| crystal | case | functional | remark | thermodynamic transition level ε(+1/0) relative to the valence band maximum of amorphous InGa3Zn2O8 [eV] |
|---|---|---|---|---|
| extra O atom at an interstitial site near the amorphous HfO2/amorphous InGa3Zn2O8 interface | 3.4 Å from interface 2 in a-HfO2, coordinated by 2 Hf and 1 O in the +2 charge state and by 3 Hf in the -2 charge state | TASK | one site in one model; a metastable level in HSE06; the glass itself may hold the carrier; includes a wider rearrangement of the stack; not converged with the cell's size; the same calculation in HSE06 missed its lab check | 0.64 |